Simulation summary

Calculations on As₈Co₃FeRh₄ in Cm with r²SCAN yield a mean interatomic distance between cobalt and its 10 nearest neighbouring atoms of 2.632 Å and a mean interatomic distance between iron and its 10 nearest neighbouring atoms of 2.623 Å.
Calculations on Co₃Ge₄Pt in Pm with r²SCAN yield a mean interatomic distance between cobalt and its 10 nearest neighbouring atoms of 2.589 Å.